{"formula": "wurtzite cadmium oxide(10-10) slab", "case": "15.7 Å thick", "measured": "CdO (Fm-3m): mean surface energy = 0.5 J/m² (rough surface enthalpy from heat of dissolution of powder, heat of solution calorimetry)", "xc": "DFT-LDA", "remark": "doubtful: it includes the strain energy of another functional's geometry", "surface energy σ [J/m²]": 0.9}
{"formula": "FeB-type TiSi", "sg": "Pnma", "case": "(100) surface, 9.8 Å film", "xc": "GGA-PBE", "surface energy σ [J/m²]": 2.3}
{"formula": "monoclinic Ti2GeSi3(100) slab", "sg": "No. 5", "case": "8.5 Å thick", "xc": "MACE-MPA-0 (machine-learned potential)", "surface energy σ [J/m²]": 1.7}
{"formula": "trigonal Zn2Mg2S3Se(11-20) slab", "sg": "No. 156", "case": "9.8 Å thick", "xc": "r2SCAN meta-GGA", "remark": "doubtful: it includes the strain energy of another functional's geometry", "surface energy σ [J/m²]": 0.5}
{"formula": "rutile-type zirconium dioxide(100) slab", "case": "4.9 Å thick", "measured": "ZrO2 (phase not stated): mean surface energy = 0.6 J/m²", "xc": "rigid-ion Morse (force field)", "surface energy σ [J/m²]": 2.5}
{"formula": "NiAs-type CuSn(10-10) slab", "case": "14.6 Å thick", "xc": "SevenNet-0 (machine-learned potential)", "surface energy σ [J/m²]": 0.5}
{"formula": "trigonal Ge2SiC(11-20) slab", "sg": "No. 156", "case": "5.4 Å thick", "xc": "RPBE", "remark": "doubtful: it includes the strain energy of another functional's geometry", "surface energy σ [J/m²]": 0.7}
{"formula": "B2 PtAl", "sg": "Pm-3m", "case": "(110) surface, 15.3 Å film", "xc": "GGA-PBE", "surface energy σ [J/m²]": 1.0}